| crystal | space group | system | method | share of the lattice thermal conductivity that is tunnelling between modes at 300 K by the Boltzmann equation in r2SCAN, with one element's mass changed [%] | share of the heat-carrying phonons' scattering that is by four-phonon collisions at 300 K by the Boltzmann equation in r2SCAN, with one element's mass changed [%] | free path beyond which half of the heat is carried at 300 K by the Boltzmann equation in r2SCAN, with one element's mass changed [nm] | lattice thermal conductivity along a at 300 K by the Boltzmann equation in r2SCAN, with one element's mass changed [W/(m K)] | lattice thermal conductivity along b at 300 K by the Boltzmann equation in r2SCAN, with one element's mass changed [W/(m K)] | lattice thermal conductivity along c at 300 K by the Boltzmann equation in r2SCAN, with one element's mass changed [W/(m K)] |
|---|---|---|---|---|---|---|---|---|---|
| rhombohedral Sr2AsCl | R-3m | temperature: 300, mass of: As, mass: 31.0 | Boltzmann equation in r2SCAN+rVV10, with As's mass set to 31 | 4.49 | 24.0 | 8.6 | 2.11 | 2.11 | 1.30 |
| normal spinel magnesium aluminum oxide | - | temperature: 300, grain: 20, mass of: Al, mass: 69.7 | Boltzmann equation in r2SCAN, with Al's mass set to 69.7 | 3.00 | 2.0 | 156.0 | 28.67 | 28.67 | 28.67 |